Computed values

* rhombohedral lanthanum aluminum oxide in R-3c, #167, nitrogen replacing oxygen next to an oxygen vacancy defect, charge +3, atom: Al with 4 O at 1.75 to 1.84 Å and 1 N at 1.87 Å, 1.9 Å from the defect: HSE06 ΔSCF on r²SCAN geometries (remark: such values missed their lab check, which had only other elements) Al 2p core-electron binding energy shift (ΔCEBE) relative to the pristine lattice 0.02 eV
* amorphous Al2O3 film on amorphous InGa3Zn2O8, Al atom (bonded to 4 O at 1.76 to 1.88 Å and 1 N at 1.98 Å; bonded to the added N; 3.2 Å into the amorphous Al2O3 from the interface) at an O vacancy with added N (charge +5; 5.0 Å into the amorphous Al2O3 from the interface) in a stack: r²SCAN ΔSCF on HSE06 geometries (remark: atoms' shifts narrowly missed their lab check; one small model of the interface; includes a wider rearrangement of the stack; atoms move off their sites; the frozen core made Al's shifts 12% off in test molecules) Al 2p binding energy shift with respect to the same atom without the defect 1.08 eV
* monolayer WSe2 capped with amorphous Al2O3, Al atom (bonded to 5 O at 1.83 to 1.99 Å; 1.8 Å from the defect's centre; 2.2 Å into the amorphous Al2O3 from the interface) at an O dangling bond (backed by one Al) (charge -1; 1.4 Å into the amorphous Al2O3 from the interface) in a stack: PBEsol ΔSCF on HSE06+D3(BJ) geometries (remark: atoms' shifts narrowly missed their lab check; one small model of the interface; includes a wider rearrangement of the stack; a bond of the stack has broken; the frozen core made Al's shifts 12% off in test molecules) Al 2p CLS vs. mean BE inside defect-free a-Al2O3 -0.05 eV, aluminum 2p chemical shift excluding final-state screening, referred to the average photoemission line inside the amorphous Al2O3 film without the defect 0.03 eV, Al 2p binding energy shift arising from final-state effects, relative to the average line inside the amorphous Al2O3 in the absence of the defect -0.08 eV
* Al2O3 on GaN(0001), Al atom (bonded to 1 H at 1.61 Å and 4 O at 1.83 to 1.99 Å; bonded to the added H; 4.7 Å into the amorphous Al2O3 from the interface at the Ga face (0001) of GaN) at interstitial H (charge -1; 4.2 Å into the amorphous Al2O3 from the interface at the Ga face (0001) of GaN) in a stack: HSE06 ΔSCF (remark: atoms' shifts narrowly missed their lab check; one small model of the interface; the glass has partly ordered; the frozen core made Al's shifts 12% off in test molecules) Al 2p CLS vs. mean BE inside defect-free a-Al2O3 -1.05 eV